Formula, Space group, Case, Method, Remark, Result
Pd3Be, #63, -, LAK, not checked against measurements, areal ballistic conductance for transport normal to the (111) plane 0.678 ×10¹⁵ S/m²; direction-averaged specific Sharvin conductance 0.630 ×10¹⁵ S/m²
YMg2Cu9, P63/mmc, r2SCAN structure, GGA-PBEsol, -, areal ballistic conductance for transport normal to the (0001) plane 0.751 ×10¹⁵ S/m²; areal ballistic conductance for transport normal to the (10-10) plane 0.422 ×10¹⁵ S/m²; areal ballistic conductance for transport normal to the (11-20) plane 0.435 ×10¹⁵ S/m²; areal ballistic conductance for transport normal to the (10-11) plane 0.461 ×10¹⁵ S/m²
CaNiIn4, Cmcm, -, TASK, not checked against measurements, areal ballistic conductance for transport normal to the (001) plane 0.443 ×10¹⁵ S/m²; areal ballistic conductance for transport normal to the (100) plane 0.540 ×10¹⁵ S/m²; areal ballistic conductance for transport normal to the (010) plane 0.376 ×10¹⁵ S/m²; areal ballistic conductance for transport normal to the (110) plane 0.534 ×10¹⁵ S/m²; areal ballistic conductance for transport normal to the (101) plane 0.515 ×10¹⁵ S/m²; areal ballistic conductance for transport normal to the (011) plane 0.449 ×10¹⁵ S/m²